We ran r2SCAN on trigonal Cs₃YNb₂O₈ [P-3m1] and found that its V/N is 20.6 Å3/atom.